[rev-vdW-DF2] pristine m-HfO2(001), ordered monolayer of the thiol C6H5F9S (R-SH → RS* + H*, R = 1H,1H,2H,2H-perfluorohexyl, H* on a surface anion), surface density 3.79 molecules per nm², 1 in each cell (remark: this kind of calculation missed its lab check; such changes were mostly too negative; the surface may rebuild to a lower form): coating-induced vacuum level shift without band bending = 0.32 eV